Computed values

| Crystal | Symmetry | Functional | D(E) averaged from about 0.4 eV below to about 0.4 eV above E_F [states/eV per atom] |
|---|---|---|---|
| hafnium titanium carbide (HfTi4C5) | C2/m, monoclinic | LDA | 0.165 |